DFT results

At the r2SCAN meta-GGA level, B-type yttrium(III) oxide (+4.5% biaxial strain in the (010) plane, other dimensions held) shows a mean distance to the nearest neighbour of 2.283 Å, a shortest distance from Y to its first shell of neighbours of 2.248 Å and a longest distance from Y to its first shell of neighbours of 2.865 Å.
At the GGA-PBEsol level, Pu2Rh2In (P4/mbm, no. 127) (+3% shear strain between [110] and [001]) shows a mean distance to the nearest neighbour of 2.768 Å, a shortest distance from Pu to its first shell of neighbours of 2.726 Å and a longest distance from Pu to its first shell of neighbours of 2.957 Å.
At the r2SCAN meta-GGA level, Ba4O2TeSe (Amm2, no. 38) (on the lattice of Sr4O2TeSe) shows a mean distance to the nearest neighbour of 2.652 Å and a mean distance from the Ba site to its 2 nearest neighbours of 2.460 Å.
At the r2SCAN meta-GGA level, indium monoantimonide (Pmna, no. 53) (+3% uniaxial strain along [001], other dimensions held) shows a mean distance to the nearest neighbour of 3.035 Å, a shortest distance from Sb to its first shell of neighbours of 3.031 Å and a longest distance from Sb to its first shell of neighbours of 3.254 Å.
According to r2SCAN meta-GGA, Ba5ZnCd5 (Amm2, no. 38) (+2% biaxial strain in the (001) plane, other dimensions held) has a mean distance to the nearest neighbour of 3.302 Å, a shortest distance from Zn to its first shell of neighbours of 2.850 Å and a longest distance from Zn to its first shell of neighbours of 2.852 Å.
At the r2SCAN meta-GGA level, Nb3Au (P4/nmm, no. 129) (on the lattice of Nb3Cu) shows a mean distance to the nearest neighbour of 2.771 Å and a mean distance from the Au site to its 14 nearest neighbours of 2.953 Å.
According to HSE06 hybrid DFT, beta-MgMoO4 (C2/m) (+4.5% uniaxial strain along [100], other dimensions held) has a mean distance to the nearest neighbour of 1.809 Å, a shortest distance from Mo to its first shell of neighbours of 1.730 Å and a longest distance from Mo to its first shell of neighbours of 1.853 Å.
At the HSE06 hybrid DFT level, KAg2PCl6 (R3, no. 146) (+3% biaxial strain in the (0001) plane, other dimensions held) shows a mean distance to the nearest neighbour of 2.416 Å, a shortest distance from Ag to its first shell of neighbours of 2.512 Å and a longest distance from Ag to its first shell of neighbours of 3.422 Å.
At the GGA-PBEsol level, Y2ZrO2 (I4/mmm, no. 139) (on the lattice of La2ZrO2) shows a mean distance to the nearest neighbour of 2.573 Å and a mean distance from the Y site to its 4 nearest neighbours of 2.236 Å.
According to r2SCAN meta-GGA, Y2Cr2B3 (C2/m) (on the lattice of Y2Cr2C3) has a mean distance to the nearest neighbour of 2.085 Å and a mean distance from the B site to its first shell of neighbours of 1.955 Å.
At the r2SCAN meta-GGA level, YGaGe (P63/mmc, no. 194) (on the lattice of YSiGe) shows a mean distance to the nearest neighbour of 2.675 Å and a mean distance from the Ga site to its 3 nearest neighbours of 2.442 Å.
At the r2SCAN meta-GGA level, Ge6Se5Te (C2/m, no. 12) (+1% uniaxial strain along [010], other dimensions held) shows a mean distance to the nearest neighbour of 2.685 Å, a shortest distance from Ge to its first shell of neighbours of 2.625 Å and a longest distance from Ge to its first shell of neighbours of 3.192 Å.
According to r2SCAN meta-GGA, RuAg2CuO4 (P2/m, no. 10) (on the lattice of FeAg2CuO4) has a mean distance to the nearest neighbour of 1.978 Å and a mean distance from the Ru site to its 6 nearest neighbours of 1.968 Å.
According to r2SCAN meta-GGA, MgHgPb2P4 (I-4, no. 82) (on the lattice of MgHgSn2P4) has a mean distance to the nearest neighbour of 2.512 Å and a mean distance from the Pb site to its 4 nearest neighbours of 2.574 Å.
At the r2SCAN meta-GGA level, Ga4SbBi3 (R3m, no. 160) (+1.12% shear strain between [1-100] and [0001]) shows a mean distance to the nearest neighbour of 2.710 Å.
At the rev-vdW-DF2 level, stannous sulfide (Imm2, no. 44) (+2% uniaxial strain along [001]) (remark: doubtful: the cell may not be fully relaxed) shows a mean distance to the nearest neighbour of 2.891 Å, a shortest distance from Sn to its first shell of neighbours of 2.891 Å and a longest distance from Sn to its first shell of neighbours of 2.955 Å.
At the r2SCAN meta-GGA level, YTi2B2 (I4/mmm, no. 139) (on the lattice of LaTi2B2) shows a mean distance to the nearest neighbour of 2.494 Å and a mean distance from the Y site to its 16 nearest neighbours of 3.294 Å.
At the r²SCAN+D3(BJ) level, SnPt2STe4Se (Cm) (+3% shear strain between [001] and [010]) shows a mean distance to the nearest neighbour of 2.591 Å, a shortest distance from Te to its first shell of neighbours of 2.656 Å and a longest distance from Te to its first shell of neighbours of 3.577 Å.
At the GGA-PBEsol level, FeCo8 (I4/mmm, no. 139) (+2% uniaxial strain along [100], other dimensions held) shows a mean distance to the nearest neighbour of 2.438 Å, a shortest distance from Co to its first shell of neighbours of 2.428 Å and a longest distance from Co to its first shell of neighbours of 2.555 Å.
According to r2SCAN meta-GGA, Sc2Se (P63mc, no. 186) (on the lattice of Sc2S) has a mean distance to the nearest neighbour of 2.624 Å and a mean distance from the Se site to its 6 nearest neighbours of 2.625 Å.
According to GGA-PBEsol, MnCoNbSi2 (I-4m2) (on the lattice of MnCoZrSi2) has a mean distance to the nearest neighbour of 2.389 Å and a mean distance from the Nb site to its 16 nearest neighbours of 2.977 Å.
At the r2SCAN meta-GGA level, Ni3Cu5 (P4mm, no. 99) (+2% uniaxial strain along [110], other dimensions held) shows a mean distance to the nearest neighbour of 2.483 Å, a shortest distance from Ni to its first shell of neighbours of 2.468 Å and a longest distance from Ni to its first shell of neighbours of 2.544 Å.
At the r²SCAN+rVV10 level, Nb2SSeTe2 (P3m1, no. 156) (+1% biaxial strain in the (0001) plane, other dimensions held) shows a mean distance to the nearest neighbour of 2.634 Å, a shortest distance from Se to its first shell of neighbours of 2.595 Å and a longest distance from Se to its first shell of neighbours of 2.596 Å.
According to HSE06 hybrid DFT, MgCd3Hf4N8 (C2, no. 5) (on the lattice of MgZn3Hf4N8) has a mean distance to the nearest neighbour of 2.032 Å and a mean distance from the Cd site to its 4 nearest neighbours of 2.179 Å.